DFT results

With PBEsol, we obtain for neutral selenium on the tellurium site in Cu$_{2}$HgSe$_{2}$SnTe$_{2}$ [Fmm2, No. 42] (32-atom supercell) a density of states within about 0.4 eV of the Fermi level of 0.179 states/eV per atom.

Calculations on FeIr$_{3}$Zn$_{2}$ [Cmmm, No. 65] with PBEsol yield a density of states within about 0.4 eV of the Fermi level of 0.643 states/eV per atom, a spin polarisation near the Fermi level of 26.45 % and a largest spin moment on one atom of 3.018 μB.